Simulation summary

Experiment gives SrCl2 (Fm-3m) a band gap of 7.5 eV. At the HSE06@PBE level, orthorhombic SrCl₂ (strontium dichloride) in Pnnm, No. 58 shows a computed band gap of 6.6 eV.
According to SCAN, Cu4ICl3 in P-43m (remark: doubtful: it includes the strain energy of another functional's geometry) has a mixing energy relative to CuI and CuCl in the F4̄3m structure of 17.61 meV/atom.
According to PBE, Vac_F× in tetragonal CaF₂ (calcium difluoride) in I4/mmm, No. 139 (biaxial ε∥ = +1% on (001), 24 atoms/cell) has a total spin moment ms of the cell of 1 μ_B and a largest on-site spin moment of 0.030 μ_B.
At the PBEsol level, monoclinic V₂CdZnO₇ in C2, No. 5 shows a mean Zn–neighbor distance (6 nearest neighbors) of 2.104 angstrom and a mean Cd–neighbor distance (6 nearest neighbors) of 2.321 angstrom.
At the LDA level, rhombohedral ordered AlP₀.₅As₀.₅ in R3m, No. 160 shows an electron effective mass of 0.31 m₀.
According to PET-OMat-S (machine-learned potential), Cd_Ag in α′-InAg₃ (substituted fraction x = 1/24) has a substitutional energy of 0.1 eV.
According to PBE, the orthorhombic MoWC(010) surface in P2₁2₁2, No. 18 (t_film = 10.5 Å) has a surface formation energy of 3.3 J/m2.
According to PBE+D3(BJ), a two-dimensional structure of tetragonal Ge₂CO₂ in I4̄m2, No. 119 (2L) has an electron affinity χ of 6.0 eV.